DFT results

When the molybdenum–hydrogen complex (Mo_W–H_i) in 2H-tungsten(IV) selenide (space group P63/mmc) (2H, expt. lattice, +1 charge state) is calculated with r2SCAN (remark: such values missed their lab check, which had only other elements), the initial-state chemical shift of the tungsten 4f binding energy for one atom 4.1 Å from the centre of the defect, referenced to the perfect lattice is 0.68 eV, the initial-state Se 3d core-level binding energy shift relative to the pristine crystal, averaged over 2 atoms at 4.7 Å from the defect center (lower value of 2 inequivalent site types at that distance) is 0.27 eV and the initial-state ΔEB(Se 3d) w.r.t. perfect crystal (avg. of 2 atoms at r = 4.7 Å from defect center, higher-valued of 2 site types at this r) is 0.48 eV.